Computed values

Task: estimate the DD-PBE0 on HSE06 geometries result for Nb on the Hf site adjacent to Sn on the Hf site (Nb_Hf–Sn_Hf) in monoclinic HfO₂ (charge 0, spin 1/2, about C1 symmetry, nucleus: Hf with 7 O at 2.03 to 2.25 Å, 3.28 Å from the atom with the most spin) (remark: hardly checked against measurements for such a metal; the isotropic part lacks core polarization).
Answer: isotropic hyperfine coupling constant of ¹⁷⁷Hf 6.76 MHz and ¹⁷⁷Hf anisotropic hyperfine parameter b (A∥ = a + 2b) 0.31 MHz

Task: estimate the DD-PBE0 on HSE06 geometries result for Mn on the Hf site (Mn_Hf) in ZrHfO₄ [No. 7] (polar orthorhombic phase, Hf and Zr in alternate (001) planes, charge 0, spin 3/2, about C1 symmetry, nucleus: Hf with 7 O at 2.02 to 2.37 Å, 3.43 Å from the atom with the most spin) (remark: hardly checked against measurements for such a metal; the isotropic part lacks core polarization).
Answer: isotropic hyperfine coupling constant of ¹⁷⁷Hf 2.01 MHz and ¹⁷⁷Hf anisotropic hyperfine parameter b (A∥ = a + 2b) 0.23 MHz

Q: What does DD-PBE0 on HSE06 geometries give for Al on Si's site next to Y on Hf's site in HfSiO4 [I41/amd] (charge -1, spin 1/2, about Cs symmetry, nucleus: Hf with 8 O at 2.09 to 2.26 Å, 2.26 Å from the atom with the most spin) (remark: the isotropic part lacks core polarization)?
A: The isotropic hyperfine coupling constant of ¹⁷⁷Hf is -13.4 MHz and the ¹⁷⁷Hf anisotropic hyperfine parameter b (A∥ = a + 2b) is -0.59 MHz.